First-principles data

Q: What does DFT (r2SCAN) give for the tetragonal Sr6CaBi2F10 (109) surface [I4/mmm, tetragonal]?
A: The work function is 2.59 eV.

Task: estimate the DFT (r2SCAN) result for the cubic Ta6InSb (201) surface [Pm-3, cubic].
Answer: work function 4.33 eV